Simulation summary

formula; space group; case; theory; remark; result
fluorine-terminated bixbyite-type In₂O₃(111) with a F surface density of 3.4 nm⁻²; -; reaction In(CH3COO)* + 2 F* → In vacancy + InF2(CH3COO)(g) at a top In atom (originally bonded to 3 O and 3 F), cell area 1.78 nm²; RPBE//r2SCAN+rVV10; "not checked against measurements; a state may be metastable"; E_des(etch product) 2.97 eV
polar orthorhombic (Pca21) Hf0.5Zr0.5O2 with Zn on 3.12% of the cation sites and compensating vacancies on 1.56% of the O sites; -; clamped to the polar phase's (111) plane at +2% biaxial strain, in its own lowest orientation, one quasi-random Zr16Hf15ZnO63 cell; r2SCAN+rVV10; -; "effective coordination number of O 3.3; average bond distance of O to its bonded neighbors 2.143 angstrom"
HfO₂; Pca2₁; La_Hf–N_O pair, ground-state configuration in each charge state; DD-r2SCAN; not checked against measurements; "charge-state transition level (+2/+1) referenced to the VBM 2.01 eV; pressure coefficient of the energy separation from the VBM up to the (+2/+1) level 1 meV/GPa; pressure coefficient of EC − ε(+2/+1) 10 meV/GPa"
a 5-atom Ir cluster on fluorinated α-Al2O3(0001), with 15.3 bridging F per nm²; -; unreacted with the surface; GGA-PBEsol; "the same calculation in r2SCAN+rVV10 missed its lab check; the flat form isn't level"; relative energy of the upright or heaped isomer with respect to the flat-lying isomer -0.26 eV
hexagonal La2O3; P-3m1; Ge on La's site next to interstitial H, charge +2, C1 symmetry, local vibrational mode: the highest of 3 found about its light atoms, mainly a stretch of O-H; HSE06 at r2SCAN's lattice; rough, as the stretch pulls hard on its neighbours; harmonic wavenumber ν̃ 3575 cm-1
elementary step SiH₃Cl* → SiH₂Cl* + H* on the Si termination of NbSi₂(101̄2) at 5.2 nm⁻² I precoverage; -; A = 1.53 nm²; rev-vdW-DF2; not checked against measurements; reaction energy at infinite separation of the adsorbed species -0.41 eV
unsupported (100) film of bct (P42/mnm) ZnO, 6 cation layers thick; -; 4 H₂O adsorbed per side per 36 Å², (2×1) surface unit cell, indices of the 5.5 × 5.5 × 3.3 Å bulk cell; LDA on r2SCAN+rVV10 geometries; not checked against measurements; "formation energy from bulk wurtzite (P63mc) and free H₂O molecules at 0 K -211.3 meV per cation; relative energy of the parent bulk structure with respect to wurtzite (P63mc) 73.0 meV per cation"
single Pd adatom on one-layer MoTe₂; -; no reaction with the surface; GGA-PBEsol; the same calculation in r2SCAN+rVV10 missed its lab check; binding energy relative to the free atom (positive = bound) 2.95 eV